Compound & Space group & Case & Functional & Remark & Result \\
\hline
vitreous Si3N4 & - & one H2 molecule, at one cell's lowest site, centred 2.55 Å from the nearest atom of the undisturbed glass, closest contact H to N 2.20 Å & PBE0-D3(BJ) on r2SCAN+rVV10 geometries & not checked against measurements; a learned potential made the glass; for the intact gas, which may also react with the glass & solution energy (relative to the free gas, negative if bound) -0.04 eV \\
the gas-phase dissociative ionization e⁻ + AlMe2(SiH3) → AlMe2⁺ + SiH3 + 2 e⁻ & - & - & B2GP-PLYP-D3(BJ)//ωB97X-D3(BJ) & not checked against measurements & thermochemical threshold E_th(0 K) 9.07 eV \\
hydroxylated (0001) surface of α-quartz SiO2, initially with 9.7 geminal silanol groups nm⁻², after adsorbing 5.6 HF nm⁻² & - & reaction HF(g) → HF(surface, split or whole), 1.44 nm² cell & RPBE//r2SCAN+rVV10 & not checked against measurements & coverage-averaged reaction energy, 0 → this coverage -0.45 eV; avg. reaction energy, initial coverage 4.2 nm⁻², final coverage as stated -0.15 eV \\
vitreous LaAlO3 & - & reaction La-O + NH3 → La-NH2 + H-O of one molecule with one La-O bond, at one 2.79 Å bond picked for a low transition state, with the attacked La bonded to 6 O, and the leaving O to 4 La at angles of 87°, 127° and 130° to the bond & PBE0-D3(BJ) on r2SCAN+rVV10 geometries & barely checked against measurements; a learned potential made the glass; other bonds change too; probably about 0.2 eV too low, to judge by coupled cluster on molecules; the search is unsure in glasses with a metal; the attacked bond doesn't fully break & reaction barrier measured from the free molecule and the empty glass -0.56 eV; activation energy E_a from the lowest-energy pre-reaction state at the bond 0.45 eV \\
SiH2I2(ads) → SiHI2(ads) + H(ads) on MoSi2(112) (tetragonal, Si termination, O precoverage 12.1 nm⁻²) & - & 1.24 nm² cell & harmonic transition-state theory on RPBE//rev-vdW-DF2 & the layer has a lower arrangement that the search missed; the surface itself rearranges; may include a further rebuilding of the surface & log10(s_r) at 300 °C, with s_r the reactive sticking coefficient without blocking by the layer -19.1 \\
subsurface interstitial O under the Cu(100) surface & - & 1.7 O atoms/nm², most stable site 2.15 to 4.3 Å deep & rev-vdW-DF2 & - & maximum host-atom displacement 0.30 Å; host-lattice distortion energy E_dist 0.79 eV \\
amorphous MoO3 with 4.1 OH per nm² (a model of molybdenum's native oxide) & - & reaction MoCl5 → MoCl4* + Cl* at a full inhibitor layer of 3-hexyne (bound by hexyne + H* → C6H11*; 2.7 per nm²), less one molecule per cell,, 1.46 nm² cell, gas at 10 Pa & transition-state theory on optB88-vdW//r2SCAN+rVV10 & not checked against measurements; one patch of a glass that a learned potential made; the top may be a constrained point on the way into the layer; with estimated vibrations & log10 of the surface reaction rate constant relative to the adsorbed state, k in s⁻¹, T = 400 °C 10.3 \\
the reaction Al(CH3)2Cl2* → Al(CH3)Cl2* + CH3* on Al-terminated Al3Ti(110) & - & - & optB88-vdW//rev-vdW-DF2 & this method puts whole depositions too far uphill & reaction energy with each species adsorbed separately -0.22 eV \\
RhSi & Pnma & 0.2 at.% excess Si & r2SCAN + transition-state theory with r2SCAN vibrations & this method missed its lab check on diffusion in compounds; a lower path may exist & E_a of the net-transport (non-tracer) diffusivity of Rh along b at 300 °C 2.84 eV; base-10 logarithm of the net-transport diffusion coefficient of rhodium along [010], as distinct from its tracer value, in cm²/s at 100 °C -42.8; base-10 logarithm of the net-transport diffusion coefficient of rhodium along [010], as distinct from its tracer value, in cm²/s at 300 °C -29.4; base-10 logarithm of the net-transport diffusion coefficient of rhodium along [010], as distinct from its tracer value, in cm²/s at 400 °C -25.7; pre-exponential D_0 for net mass transport of Rh along [010], non-tracer 4e-05 cm²/s; V_a of D_Rh parallel to the b-axis (net-transport diffusivity, not tracer) 1.11 atomic volumes \\
uncovered Re(0001) surface & - & etch step CH3Cl(g) → CH3 (on 3 Re) + Cl (on 3 Re) (CH3Cl breaking its C-Cl bond), 1.05 nm² cell & rev-vdW-DF2//r2SCAN+rVV10 & not checked against measurements; its electronic state is in doubt & initial-state adsorption energy E_ads (negative values indicate binding) -0.59 eV \\
c-BN & - & Zn_i defect, charge +2, no free-carrier scattering, 1e20 defects/cm³ & PBEsol (partly with r2SCAN force constants) + T-matrix and Boltzmann transport & the same calculation in r2SCAN missed its lab check on dopants that give free carriers; the defect's scattering is probably a little low; from a small supercell, whose images affect the defect strongly & lattice thermal conductivity suppression (1 − κ_L/κ_L,0) at room temperature 70 %; increase in inverse thermal conductivity at room temperature 2.6 m K/kW \\
gaseous HfBr & - & name: hafnium monobromide & B2GP-PLYP-D3(BJ)//ωB97X-D3(BJ) & not checked against measurements; includes a large, rough spin-orbit shift; spin-contaminated & ionization energy without geometry relaxation 6.99 eV; first adiabatic ionization energy 6.88 eV \\